DFT results

1. amorphous Ga-Zn oxide (Ga:Zn = 1:5), O atom (bonded to 4 Zn; 3.00 Å from the defect) at an O vacancy holding two H (charge 0; as two H on metals; the missing O was bonded to 4 Zn; nearest metals Zn at 1.6 Å, Zn at 2.1 Å, Zn at 2.1 Å, Zn at 2.7 Å and Zn at 3.5 Å): r2SCAN (remark: such values missed their lab check; a learned potential made the glass; includes a lasting rearrangement of the glass) nuclear quadrupole coupling constant C_Q of ¹⁷O -2.42 MHz, electric-field-gradient (EFG) asymmetry η 0.51
2. amorphous oxide of In and Ga in the atomic ratio 1:5, O atom (neighbours Ga at 1.82 Å (which has 4 O), Ga at 1.97 Å (4 O), In at 2.10 Å (5 O); 2.28 Å from the defect) at an O vacancy (charge +2; the missing O was bonded to 1 In and 2 Ga; nearest metals Ga at 2.2 Å, In at 2.3 Å, Ga at 2.7 Å, Ga at 2.9 Å and Ga at 3.3 Å), broadening = 1 eV, energy calibrated to expt. ZnO peak: r²SCAN with a full core hole (remark: not checked against measurements; a learned potential made the glass) σ_peak (O K-edge absorption, 1st of 2 peaks) 1.17 Mb, O K-edge absorption cross section at the 2nd of 2 peaks 0.81 Mb